At the r2SCAN level, ScAs3O9 (space group No. 9) shows a spontaneous polarization of 1.7 μC/cm2, an upper-bound estimate of the polarization reversal barrier E_b of 20.0 meV per atom, an upper bound to the double-well depth of the polar distortion of 20.0 meV per atom, an upper limit of the intrinsic coercive field of 194 MV/cm and an E_nonpolar − E_polar of 20.0 meV per atom. At the r2SCAN level, RbH2I3O9 (space group No. 1) shows a spontaneous polarization of 8.1 μC/cm2, an upper-bound estimate of the polarization reversal barrier E_b of 7.5 meV per atom, an upper bound to the double-well depth of the polar distortion of 7.5 meV per atom, an upper limit of the intrinsic coercive field of 15.1 MV/cm and an E_nonpolar − E_polar of 7.5 meV per atom. At the r2SCAN level, PZT 50/50 (space group No. 8) shows a spontaneous polarization of 85.4 μC/cm2, an upper-bound estimate of the polarization reversal barrier E_b of 45.9 meV per atom, an upper bound to the double-well depth of the polar distortion of 45.9 meV per atom, an upper limit of the intrinsic coercive field of 10.7 MV/cm and an E_nonpolar − E_polar of 45.9 meV per atom. When PbZr0.5Ti0.5O3 (alloy) is measured, the spontaneous polarisation is 35.7 μC/cm² (film, on platinum, annealed at 700 C). At the r2SCAN level, SrCaZnP2 (space group No. 36) shows a spontaneous polarization of 16.4 μC/cm2, an upper-bound estimate of the polarization reversal barrier E_b of 47.0 meV per atom, an upper bound to the double-well depth of the polar distortion of 47.0 meV per atom, an upper limit of the intrinsic coercive field of 29.4 MV/cm and an E_nonpolar − E_polar of 47.0 meV per atom. At the r2SCAN+U level, ScIn2CrO6 (space group R3) shows a spontaneous polarization of 80.7 μC/cm2, an upper-bound estimate of the polarization reversal barrier E_b of 95.1 meV per atom, an upper bound to the double-well depth of the polar distortion of 50.5 meV per atom, an upper limit of the intrinsic coercive field of 50.2 MV/cm and an E_nonpolar − E_polar of 50.5 meV per atom. According to r2SCAN+rVV10, SnSbBS4 (space group No. 4) has a spontaneous polarization of 19.1 μC/cm2, an upper-bound estimate of the polarization reversal barrier E_b of 12.4 meV per atom, an upper bound to the double-well depth of the polar distortion of 12.4 meV per atom, an upper limit of the intrinsic coercive field of 7.0 MV/cm and an E_nonpolar − E_polar of 12.4 meV per atom. According to r2SCAN, LiMg(NH3)2(BH4)3 (space group No. 176) has a spontaneous polarization of 0.0 μC/cm2. At the r2SCAN level, TbAgSe2 (space group No. 109) (remark: 4f levels left out) shows a spontaneous polarization of 10.6 μC/cm2, an upper-bound estimate of the polarization reversal barrier E_b of 2.9 meV per atom, an upper bound to the double-well depth of the polar distortion of 2.9 meV per atom, an upper limit of the intrinsic coercive field of 2.7 MV/cm and an E_nonpolar − E_polar of 2.9 meV per atom. At the r2SCAN level, Ca4Bi6O13 (space group No. 38) shows a spontaneous polarization of 71.6 μC/cm2, an upper-bound estimate of the polarization reversal barrier E_b of 138 meV per atom, an upper bound to the double-well depth of the polar distortion of 138 meV per atom, an upper limit of the intrinsic coercive field of 30.1 MV/cm and an E_nonpolar − E_polar of 138 meV per atom. According to r2SCAN+U, bismuth nickel manganese oxide (space group No. 15) has a spontaneous polarization of 0.0 μC/cm2. At the r2SCAN level, BaGa2O4 (space group Cmc21) shows a spontaneous polarization of 82.3 μC/cm2, an upper-bound estimate of the polarization reversal barrier E_b of 144 meV per atom, an upper bound to the double-well depth of the polar distortion of 144 meV per atom, an upper limit of the intrinsic coercive field of 43.7 MV/cm and an E_nonpolar − E_polar of 144 meV per atom. According to r2SCAN+U, CaV2O4 (space group No. 11) has a spontaneous polarization of 0.0 μC/cm2. According to r2SCAN, Y4MnS7 (space group Cm) has a spontaneous polarization of 26.0 μC/cm2, an upper-bound estimate of the polarization reversal barrier E_b of 25.5 meV per atom, an upper bound to the double-well depth of the polar distortion of 10.3 meV per atom, an upper limit of the intrinsic coercive field of 27.7 MV/cm and an E_nonpolar − E_polar of 10.3 meV per atom. According to r2SCAN, Ag3BiF7 (space group No. 8) has a spontaneous polarization of 15.1 μC/cm2, an upper-bound estimate of the polarization reversal barrier E_b of 41.5 meV per atom, an upper bound to the double-well depth of the polar distortion of 41.5 meV per atom, an upper limit of the intrinsic coercive field of 43.6 MV/cm and an E_nonpolar − E_polar of 41.5 meV per atom. At the r2SCAN level, SrLa2HfO6 (space group R3) shows a spontaneous polarization of 62.3 μC/cm2, an upper-bound estimate of the polarization reversal barrier E_b of 36.7 meV per atom, an upper bound to the double-well depth of the polar distortion of 16.4 meV per atom, an upper limit of the intrinsic coercive field of 22.3 MV/cm and an E_nonpolar − E_polar of 16.4 meV per atom. According to r2SCAN, MgZnS2 (space group No. 26) has a spontaneous polarization of 59.3 μC/cm2, an upper-bound estimate of the polarization reversal barrier E_b of 113 meV per atom, an upper bound to the double-well depth of the polar distortion of 113 meV per atom, an upper limit of the intrinsic coercive field of 28.9 MV/cm and an E_nonpolar − E_polar of 113 meV per atom. According to r2SCAN, Mg2SeS (space group P3m1) has a spontaneous polarization of 52.2 μC/cm2, an upper-bound estimate of the polarization reversal barrier E_b of 53.1 meV per atom, an upper bound to the double-well depth of the polar distortion of 47.0 meV per atom, an upper limit of the intrinsic coercive field of 22.0 MV/cm and an E_nonpolar − E_polar of 47.0 meV per atom. According to r2SCAN, Sr3CaSn4O12 (space group Pm) has a spontaneous polarization of 2.1 μC/cm2, an upper-bound estimate of the polarization reversal barrier E_b of 24.0 meV per atom, an upper bound to the double-well depth of the polar distortion of 24.0 meV per atom, an upper limit of the intrinsic coercive field of 211 MV/cm and an E_nonpolar − E_polar of 24.0 meV per atom. At the r2SCAN level, cubic barium zirconate (space group No. 221) shows a spontaneous polarization of 0.0 μC/cm2. According to r2SCAN, ZnTi2O2(PO4)2 (space group No. 43) has a spontaneous polarization of 12.6 μC/cm2, an upper-bound estimate of the polarization reversal barrier E_b of 49.7 meV per atom, an upper bound to the double-well depth of the polar distortion of 42.5 meV per atom, an upper limit of the intrinsic coercive field of 131 MV/cm and an E_nonpolar − E_polar of 42.5 meV per atom. According to r2SCAN, chalcopyrite silver aluminum sulfide (space group No. 122) has a spontaneous polarization of 0.0 μC/cm2. According to r2SCAN, β-sodium gallate has a spontaneous polarization of 74.1 μC/cm2, an upper-bound estimate of the polarization reversal barrier E_b of 83.7 meV per atom, an upper bound to the double-well depth of the polar distortion of 83.7 meV per atom, an upper limit of the intrinsic coercive field of 31.1 MV/cm and an E_nonpolar − E_polar of 83.7 meV per atom. According to r2SCAN+rVV10, Cs4Sb2O5 (space group No. 8) has a spontaneous polarization of 4.3 μC/cm2, an upper-bound estimate of the polarization reversal barrier E_b of 3.7 meV per atom, an upper bound to the double-well depth of the polar distortion of 3.7 meV per atom, an upper limit of the intrinsic coercive field of 8.0 MV/cm and an E_nonpolar − E_polar of 3.7 meV per atom. According to r2SCAN+rVV10, C13H11CdCl2NO5 (space group No. 4) has a spontaneous polarization of 1.8 μC/cm2, an upper-bound estimate of the polarization reversal barrier E_b of 2.6 meV per atom, an upper bound to the double-well depth of the polar distortion of 2.6 meV per atom, an upper limit of the intrinsic coercive field of 33.3 MV/cm and an E_nonpolar − E_polar of 2.6 meV per atom. According to r2SCAN, stillwellite-type BaBAsO5 has a spontaneous polarization of 0.0 μC/cm2. According to r2SCAN, YZrF7 (space group P21) has a spontaneous polarization of 0.0 μC/cm2, an upper-bound estimate of the polarization reversal barrier E_b of 0.3 meV per atom, an upper bound to the double-well depth of the polar distortion of 0.3 meV per atom and an E_nonpolar − E_polar of 0.3 meV per atom. According to r2SCAN+rVV10, Ba2ZnHfSe5 (space group No. 36) has a spontaneous polarization of 22.3 μC/cm2, an upper-bound estimate of the polarization reversal barrier E_b of 88.9 meV per atom, an upper bound to the double-well depth of the polar distortion of 88.9 meV per atom, an upper limit of the intrinsic coercive field of 46.0 MV/cm and an E_nonpolar − E_polar of 88.9 meV per atom. At the r2SCAN+rVV10 level, MgMnSe2 (space group No. 33) shows a spontaneous polarization of 52.3 μC/cm2, an upper-bound estimate of the polarization reversal barrier E_b of 53.9 meV per atom, an upper bound to the double-well depth of the polar distortion of 4.1 meV per atom, an upper limit of the intrinsic coercive field of 22.9 MV/cm and an E_nonpolar − E_polar of 50.8 meV per atom. At the r2SCAN level, PbZrO3 (space group P4mm) shows a spontaneous polarization of 73.7 μC/cm2, an upper-bound estimate of the polarization reversal barrier E_b of 43.4 meV per atom, an upper bound to the double-well depth of the polar distortion of 43.4 meV per atom, an upper limit of the intrinsic coercive field of 10.1 MV/cm and an E_nonpolar − E_polar of 43.4 meV per atom. At the r2SCAN level, Ag2GaSbS4 (space group Pmn21) shows a spontaneous polarization of 53.9 μC/cm2, an upper-bound estimate of the polarization reversal barrier E_b of 84.9 meV per atom, an upper bound to the double-well depth of the polar distortion of 84.9 meV per atom, an upper limit of the intrinsic coercive field of 22.6 MV/cm and an E_nonpolar − E_polar of 84.9 meV per atom. At the r2SCAN level, Sr2ZnPdO5 (space group Cmc21) shows a spontaneous polarization of 45.2 μC/cm2, an upper-bound estimate of the polarization reversal barrier E_b of 31.8 meV per atom, an upper bound to the double-well depth of the polar distortion of 31.8 meV per atom, an upper limit of the intrinsic coercive field of 23.1 MV/cm and an E_nonpolar − E_polar of 31.8 meV per atom. According to r2SCAN+rVV10, Sr4GeS5 (space group No. 79) has a spontaneous polarization of 14.6 μC/cm2, an upper-bound estimate of the polarization reversal barrier E_b of 25.9 meV per atom, an upper bound to the double-well depth of the polar distortion of 25.9 meV per atom, an upper limit of the intrinsic coercive field of 18.6 MV/cm and an E_nonpolar − E_polar of 25.9 meV per atom.